Computed values

SiMe2(NMe2)2 adsorbed on amorphous SiO2 with 4.1 F per nm², 0.69 intact molecules per nm²; r2SCAN+rVV10 (remark: one small patch, and a learned potential made the glass; the surface is metastable, as it has a lower form); deformation energy of the surface: 0.02 eV; E$_{def}$(adsorbate): 0.07 eV; adsorbate-slab interaction energy, excluding deformation energies: -0.77 eV; nonlocal vdW term of the adsorption energy: -0.56 eV
XeF$_{2}$ on fluorinated monoclinic HfO$_{2}$(-111) with 18.3 F/nm², 0.76 intact molecules per nm²; r2SCAN+rVV10 (remark: the surface is metastable, as it has a lower form; a bond of the surface opens); deformation energy of the surface: 0.52 eV; E$_{def}$(adsorbate): 0.16 eV; adsorbate-slab interaction energy, excluding deformation energies: -1.67 eV; nonlocal vdW term of the adsorption energy: -0.28 eV; change in vibrational zero-point energy (ZPE) due to adsorption: 0.03 eV; highest harmonic vibrational frequency of the adsorbate: 584 cm-1
Mo(NMe2)4 adsorbed on bare TiN(100), 0.86 intact molecules per nm²; r2SCAN+rVV10; deformation energy of the surface: 1.06 eV; E$_{def}$(adsorbate): 5.04 eV; adsorbate-slab interaction energy, excluding deformation energies: -9.33 eV; nonlocal vdW term of the adsorption energy: -1.30 eV
SiMe3(NHSiMe3) adsorbed on amorphous Si3N4 with 4.3 NH2 and 4.3 NH per nm², 0.86 intact molecules per nm²; r2SCAN+rVV10 (remark: one small patch, and a learned potential made the glass; the surface is metastable, as it has a lower form); deformation energy of the surface: 0.05 eV; E$_{def}$(adsorbate): 0.04 eV; adsorbate-slab interaction energy, excluding deformation energies: -0.90 eV; nonlocal vdW term of the adsorption energy: -0.61 eV
PCl3 adsorbed on bare NiSi(010), in the setting Pnma, whose b is the shortest axis, coverage 0.89 per nm², intact; r2SCAN+rVV10 (remark: the thin slab distorts; the surface is metastable, as it has a lower form; at best metastable, as a reacted form is lower in r2SCAN+rVV10); deformation energy of the surface: 0.25 eV; E$_{def}$(adsorbate): 2.36 eV; adsorbate-slab interaction energy, excluding deformation energies: -5.02 eV; nonlocal vdW term of the adsorption energy: -0.48 eV; change in vibrational zero-point energy (ZPE) due to adsorption: 0.02 eV; highest harmonic vibrational frequency of the adsorbate: 461 cm-1
SiH$_{2}$Cl$_{2}$ on an initially clean (10-10) surface of AlN, 1.08 intact molecules per nm²; r2SCAN+rVV10 (remark: at best metastable, as a reacted form is lower in r2SCAN+rVV10); deformation energy of the surface: 0.07 eV; E$_{def}$(adsorbate): 0.07 eV; adsorbate-slab interaction energy, excluding deformation energies: -1.04 eV; nonlocal vdW term of the adsorption energy: -0.33 eV; change in vibrational zero-point energy (ZPE) due to adsorption: 0.01 eV; highest harmonic vibrational frequency of the adsorbate: 2351 cm-1
ZnCl2 adsorbed on bare amorphous InGaZnO4, coverage 0.86 per nm², intact; r2SCAN+rVV10 (remark: one small patch, and a learned potential made the glass); deformation energy of the surface: 0.83 eV; E$_{def}$(adsorbate): 1.97 eV; adsorbate-slab interaction energy, excluding deformation energies: -5.79 eV; nonlocal vdW term of the adsorption energy: -0.38 eV; change in vibrational zero-point energy (ZPE) due to adsorption: 0.03 eV; highest harmonic vibrational frequency of the adsorbate: 381 cm-1
SiMe3(NMe2) adsorbed on Si(111), with one H on each top Si atom, coverage 0.87 per nm², intact; r2SCAN+rVV10; deformation energy of the surface: 0.00 eV; E$_{def}$(adsorbate): 0.00 eV; adsorbate-slab interaction energy, excluding deformation energies: -0.38 eV; nonlocal vdW term of the adsorption energy: -0.30 eV
HNMe2 adsorbed on a free monolayer of MoS2, with one top S in 16 missing, 0.72 intact molecules per nm²; r2SCAN+rVV10; deformation energy of the surface: 0.00 eV; E$_{def}$(adsorbate): 0.00 eV; adsorbate-slab interaction energy, excluding deformation energies: -0.39 eV; nonlocal vdW term of the adsorption energy: -0.23 eV
O$_{2}$(ads) on clean Ru(0001), 0.99 intact molecules per nm²; r2SCAN+rVV10 (remark: a lower site may have been missed; at best metastable, as a reacted form is lower in r2SCAN+rVV10); deformation energy of the surface: 0.12 eV; E$_{def}$(adsorbate): 1.55 eV; adsorbate-slab interaction energy, excluding deformation energies: -3.94 eV; nonlocal vdW term of the adsorption energy: -0.20 eV; change in vibrational zero-point energy (ZPE) due to adsorption: 0.03 eV; highest harmonic vibrational frequency of the adsorbate: 620 cm-1
pyrrole adsorbed on bare CoSi2(111), ending in a Si-Co-Si trilayer, 0.91 intact molecules per nm²; r2SCAN+rVV10; deformation energy of the surface: 0.06 eV; E$_{def}$(adsorbate): 0.41 eV; adsorbate-slab interaction energy, excluding deformation energies: -1.40 eV; nonlocal vdW term of the adsorption energy: -0.37 eV
thiophene adsorbed on bare α-Al2O3(0001), coverage 0.73 per nm², intact; r2SCAN+rVV10; deformation energy of the surface: 0.27 eV; E$_{def}$(adsorbate): 0.03 eV; adsorbate-slab interaction energy, excluding deformation energies: -1.37 eV; nonlocal vdW term of the adsorption energy: -0.34 eV